DFT results

Compound; Space group; System; Theory; Substitution energy [eV]
La2NP; R-3m, #166; C(N) center, under +1% of biaxial strain in the (0001) plane ({111} on the underlying cubic axes), 1 in 7; DFT (r2SCAN); 3.4